bcc Mo(110) with one adsorbed C atom per cell, 112 Å² surface cell by r²SCAN (remark: not checked against measurements) → share of surface-reflected electrons that conserve k∥ 0.71, interband reflection probability of electrons 0.22